Calculated properties

1. hexagonal ruthenium metal (P6₃/mmc, no. 194), Mo-F pair (Mo on Ru's site and F off-centre on a vacant Ru site), supercell of 96 sites, pair distance 3.54 Å, ideal sites 4.27 Å apart, 3 shared host neighbours, F with 3 neighbouring Ru: DFT-r2SCAN minimum F-Ru distance 2.14 angstrom, off-center displacement of F 0.75 angstrom
2. tetragonal ruthenium(IV) oxide (P4₂/mnm, no. 136), migration of the F interstitial, highest TS for [001] diffusion, F coordination: 2 Ru + 6 O: DFT-r2SCAN (remark: run without spin, though r2SCAN would give the crystal moments) minimum F-Ru distance 1.92 angstrom, minimum F-O distance 2.11 angstrom, shortest distance from F to any O site of the undistorted host lattice 1.44 angstrom, F hop length 1.29 angstrom